Compound; Case; Theory; Remark; ¹⁷O C_Q [MHz]
amorphous Ga2O3; "O atom (bonded to 3 Ga; 2.93 Å from the defect) at an O vacancy holding two H (charge +2; as one H on metal and a hydroxyl; the missing O was bonded to 3 Ga; nearest metals Ga at 1.8 Å, Ga at 1.8 Å, Ga at 2.3 Å, Ga at 2.9 Å and Ga at 3.3 Å)"; HSE06 on r²SCAN geometries; "such values missed their lab check; a learned potential made the glass"; 5.63